{"formula": "(001)-oriented GeTe surface", "sg": "P4/m", "case": "9.9 Å film", "xc": "DFT (r2SCAN)", "specific surface energy [J m-2]": 0.34}
{"formula": "(311)-oriented α-Po surface", "case": "7.0 Å film", "xc": "optPBE-vdW", "workfunction [eV]": 4.83}
{"formula": "(100)-oriented SrCu2As2 surface", "sg": "P4/nmm", "case": "10.6 Å film", "xc": "optPBE-vdW", "DOS within ~0.2 eV of EF [states/eV per atom]": 0.333}
{"formula": "Ba2La2ZnW2O12", "sg": "R-3", "case": "Nb substituting for W, 1 in 4", "xc": "DFT (r2SCAN)", "total magnetization of the cell [μB]": 0.999, "highest spin magnetic moment among all atomic sites [μB]": 0.166}
{"formula": "Ta5Ga3", "case": "(100) film, about 10 Å thick, with In for the outermost Ga", "xc": "DFT (PBEsol)", "workfunction [eV]": 4.36}
{"formula": "Ag4CuIn", "sg": "P4/mmm", "xc": "DFT (PBEsol)", "remark": "without LO-TO splitting", "highest Γ-point phonon frequency [cm-1]": 192}
{"formula": "(110)-oriented K3BiO4 surface", "sg": "P-1", "case": "7.6 Å film", "xc": "DFT (LDA)", "ionisation energy [eV]": 4.45}
{"formula": "Hf2C", "sg": "R-3m", "case": "(11-20) surface, 6.5 Å film", "xc": "mBEEF", "remark": "doubtful: the average over energy may be far from the value at the Fermi level itself, and can even change the other way", "DOS within ~0.2 eV of EF [states/eV per atom]": 0.800}
{"formula": "CuCoNiO4", "sg": "Imma", "case": "neutral Cu monovacancy (VCu), 28-atom cell", "xc": "DFT (PBEsol)", "total magnetization of the cell [μB]": 1, "highest spin magnetic moment among all atomic sites [μB]": 0.201}
{"formula": "(110)-oriented HfPdCuIn surface", "sg": "F-43m", "case": "13.6 Å film", "xc": "hybrid DFT (HSE06)", "DOS within ~0.2 eV of EF [states/eV per atom]": 0.383}
{"formula": "(110)-oriented Cs2GeBr6 surface", "sg": "Fm-3m", "case": "15.1 Å film", "xc": "DFT (PBEsol)", "calculated minimum direct energy gap [eV]": 0.908}
{"formula": "Nb2AuC", "sg": "P6_3/mmc", "case": "substitutional Ge impurity at the C site (GeC), 1 in 8", "xc": "r2SCAN-L", "remark": "doubtful: it includes the strain energy of another functional's geometry", "substitutional energy [eV]": 4.01}
{"formula": "Zn3Al5", "sg": "R-3m", "xc": "MACE-MPA-0 (machine-learned potential)", "elastic modulus C44 [GPa]": 24.55, "maximum phonon frequency at Γ (simulation cell) [cm-1]": 285.2, "Poisson's ratio (Voigt–Reuss–Hill average)": 0.390, "isotropic aggregate VP [km s⁻¹]": 4.681, "vt (polycrystal) [km s⁻¹]": 1.991, "Debye temperature ΘD from the average sound velocity [K]": 265.3}
{"formula": "Pd13Te3", "sg": "Fd-3m", "case": "Ni substituting for Pd (next to 1 Te), 1 in 26", "xc": "hybrid DFT (HSE06)", "substitutional energy [eV]": 0.67}
{"formula": "(100)-oriented LuPd2Si surface", "sg": "Pnma", "case": "7.1 Å film", "xc": "DFT (PBEsol)", "workfunction [eV]": 4.68}
{"formula": "In4As3PS8Se8", "sg": "C2", "xc": "DFT (r2SCAN)", "crystal density [g/cm3]": 3.974, "average nearest-neighbor distance ⟨dNN⟩ [Å]": 2.258, "cell parameter a [Å]": 18.51, "lattice parameter b [Å]": 9.485, "c-axis lattice parameter [Å]": 8.439, "conventional unit cell angle β [degrees]": 115.3}